DFT results

Within hybrid DFT (HSE06), a Ga substitutional on Al in amorphous O₆₂.₅Al₂₅Si₁₂.₅ (average over sites) (remark: this method missed its lab check; a learned potential made the glass; HSE06 spreads holes too much in silica; only 1 of 6 sites gave a value) is found to have a vertical CTL (+1 → 0) vs. VBM of 1.51 eV and a +1 → 0 charge transition level below the conduction band bottom, atoms fixed in the relaxed structure of charge state +1 of 4.17 eV.